Computed values

PbSnS2 [C2/m], (010) surface, 12.3 Å film by r2SCAN -> average nearest-neighbor distance ⟨dNN⟩ 2.663 angstrom, geometric slab thickness excluding atomic radii 11.16 angstrom, shortest interatomic distance d_min 2.615 angstrom
Ga8Al3 [C2/m], (100) surface, 8.5 Å film by r2SCAN (remark: doubtful: the cells may differ in a second way, such as a distortion that only some of them made, so their differences needn't come from the stated change) -> average nearest-neighbor distance ⟨dNN⟩ 2.662 angstrom, geometric slab thickness excluding atomic radii 7.483 angstrom, shortest interatomic distance d_min 2.562 angstrom
BaSi2 [P4332], (001) surface, 8.3 Å film by r2SCAN -> average nearest-neighbor distance ⟨dNN⟩ 2.662 angstrom, geometric slab thickness excluding atomic radii 6.924 angstrom, shortest interatomic distance d_min 2.306 angstrom
BeCdHgTe3 [Cm], (010) surface, 4.3 Å film by HSE06 -> average nearest-neighbor distance ⟨dNN⟩ 2.498 angstrom, geometric slab thickness excluding atomic radii 2.636 angstrom, shortest interatomic distance d_min 2.347 angstrom
K2TlPO4(100) surface [No. 44], 8.5 Å slab by HSE06 -> average nearest-neighbor distance ⟨dNN⟩ 1.917 angstrom, geometric slab thickness excluding atomic radii 7.926 angstrom, shortest interatomic distance d_min 1.520 angstrom
SrAu5Zn(100) surface [No. 119], 10.7 Å slab by r2SCAN -> average nearest-neighbor distance ⟨dNN⟩ 2.791 angstrom, geometric slab thickness excluding atomic radii 9.758 angstrom, shortest interatomic distance d_min 2.624 angstrom
NbRuP(010) surface [No. 62], 3.7 Å slab by r2SCAN -> average nearest-neighbor distance ⟨dNN⟩ 2.432 angstrom, geometric slab thickness excluding atomic radii 2.432 angstrom, shortest interatomic distance d_min 2.405 angstrom
VNICl3 [No. 2], nanosheet, 1-layer by HSE06+D3 -> average nearest-neighbor distance ⟨dNN⟩ 2.007 angstrom, height difference Δz between the highest and lowest atoms 5.745 angstrom, a-axis lattice constant 5.925 angstrom, b 7.576 angstrom
Sr2CuCrO3S [P4/nmm], (100) surface, 7.7 Å film by HSE06 -> average nearest-neighbor distance ⟨dNN⟩ 2.129 angstrom, geometric slab thickness excluding atomic radii 6.352 angstrom, shortest interatomic distance d_min 1.814 angstrom
Hf5MoRu4(110) surface [No. 123], 9.1 Å slab by r2SCAN -> average nearest-neighbor distance ⟨dNN⟩ 2.728 angstrom, geometric slab thickness excluding atomic radii 6.969 angstrom, shortest interatomic distance d_min 2.656 angstrom
Ca3MnGa3Ge2, thin (10-10)-oriented layer, roughly 12 angstroms thick, using the ordered phase's crystallographic axes, outermost calcium atoms replaced by yttrium by PBEsol -> average nearest-neighbor distance ⟨dNN⟩ 2.726 angstrom, height difference Δz between the highest and lowest atoms 10.56 angstrom, distance from a substituted site to the nearest host atom in the film 2.747 angstrom
Hf2TiN3(100) surface [No. 11], 16.2 Å slab by r2SCAN -> average nearest-neighbor distance ⟨dNN⟩ 2.133 angstrom, geometric slab thickness excluding atomic radii 14.99 angstrom, shortest interatomic distance d_min 1.952 angstrom
Cd2Zn3SSe4(100) surface [No. 5], 13.7 Å slab by HSE06 -> average nearest-neighbor distance ⟨dNN⟩ 2.426 angstrom, geometric slab thickness excluding atomic radii 13.28 angstrom, shortest interatomic distance d_min 2.285 angstrom
B20 NiSi(001) surface, 11.2 Å slab by r2SCAN -> average nearest-neighbor distance ⟨dNN⟩ 2.309 angstrom, geometric slab thickness excluding atomic radii 9.859 angstrom, shortest interatomic distance d_min 2.251 angstrom
Ir3Zn(100) surface [No. 139], 7.6 Å slab by r2SCAN -> average nearest-neighbor distance ⟨dNN⟩ 2.627 angstrom, geometric slab thickness excluding atomic radii 5.951 angstrom, shortest interatomic distance d_min 2.583 angstrom
YCu4 [I4/mmm], (001) surface, 8.9 Å film by r2SCAN -> average nearest-neighbor distance ⟨dNN⟩ 2.449 angstrom, geometric slab thickness excluding atomic radii 7.001 angstrom, shortest interatomic distance d_min 2.326 angstrom
ScHfN2(110) surface [No. 123], 11.2 Å slab by r2SCAN -> average nearest-neighbor distance ⟨dNN⟩ 2.192 angstrom, geometric slab thickness excluding atomic radii 9.016 angstrom, shortest interatomic distance d_min 2.098 angstrom
YNi2Ge, thin (10-10)-oriented layer, roughly 10 angstroms thick, using the ordered phase's crystallographic axes, outermost nickel atoms replaced by gold by PBEsol -> average nearest-neighbor distance ⟨dNN⟩ 2.536 angstrom, height difference Δz between the highest and lowest atoms 9.614 angstrom, distance from a substituted site to the nearest host atom in the film 2.648 angstrom
TaCo2Ni(100) surface [No. 119], 9.0 Å slab by PBEsol -> average nearest-neighbor distance ⟨dNN⟩ 2.473 angstrom, geometric slab thickness excluding atomic radii 7.167 angstrom, shortest interatomic distance d_min 2.425 angstrom
RbCoBiCl6(11-20) surface [No. 149], 10.0 Å slab by HSE06 -> average nearest-neighbor distance ⟨dNN⟩ 2.511 angstrom, geometric slab thickness excluding atomic radii 9.948 angstrom, shortest interatomic distance d_min 2.209 angstrom
Mn2FeAl3(110) surface [No. 123], 4.0 Å slab by PBEsol -> average nearest-neighbor distance ⟨dNN⟩ 2.519 angstrom, geometric slab thickness excluding atomic radii 2.880 angstrom, shortest interatomic distance d_min 2.502 angstrom
YScSi(001) surface [No. 139], 7.6 Å slab by r2SCAN -> average nearest-neighbor distance ⟨dNN⟩ 2.951 angstrom, geometric slab thickness excluding atomic radii 5.310 angstrom, shortest interatomic distance d_min 2.896 angstrom
Y6AsSe5(010) surface [No. 12], 18.1 Å slab by r2SCAN -> average nearest-neighbor distance ⟨dNN⟩ 2.826 angstrom, geometric slab thickness excluding atomic radii 16.55 angstrom, shortest interatomic distance d_min 2.746 angstrom
Ba2SbSnP(100) surface [No. 11], 7.4 Å slab by HSE06 -> average nearest-neighbor distance ⟨dNN⟩ 2.882 angstrom, geometric slab thickness excluding atomic radii 4.825 angstrom, shortest interatomic distance d_min 2.577 angstrom